First-principles data

Calculations on TaN(11-20) [P-6m2] grown on hexagonal GaN(11-20) with r2SCAN+rVV10 (remark: this method failed a lab check: work of separation) yield a work of separation W_sep of 2.79 J m-2.